First-principles data

At the AM05 level, intermetallic PtAuBi2 [R-3m, no. 166] shows a density of states within about 0.4 eV of the Fermi energy of 0.421 states/eV per atom.
According to PBEsol, V_Y× (6-fold site) in YO (yttrium oxide) [R-3m, no. 166] (supercell of 28 atoms, under yttrium-rich conditions) has an E_f of 5.39 eV.
At the r2SCAN level, the (110) face of In2Ge (indium germanide) [Fm-3m, no. 225] (film 9.5 angstroms in thickness) (remark: doubtful) shows a density of states within about 0.2 eV of the Fermi energy of 0.505 states/eV per atom.
At the MS1 level, TeO2 (010) [Ima2, no. 46] (film 13.1 angstroms in thickness) shows an E_vac − E_CBM of 4.22 eV.
According to PBEsol, intermetallic PdNi7 [P4/mmm, no. 123] has a lattice parameter a of 2.518 Å and a c lattice constant of 13.85 Å.
At the HSE06 level, a slab cut parallel to the (100) plane of intermetallic Sr2Ni3 (thickness: approx. 8 Å) (remark: doubtful: the cells may be in different spin or electronic states, so their differences needn't come from the stated change) shows a vacuum work function of 2.71 eV.
According to HSE06, V_Ti× in ScTi2PtN (scandium titanium platinum nitride) [I4/mcm, no. 140] (30-atom cell, μi = μi(pure element)) (remark: doubtful: it includes the strain energy of another functional's geometry) has an E_f of 3.90 eV.
According to MS2, Nb12Bi3Sb (niobium bismuth antimonide) [Fm-3, no. 202] has a density of states within about 0.4 eV of the Fermi energy of 0.627 states/eV per atom.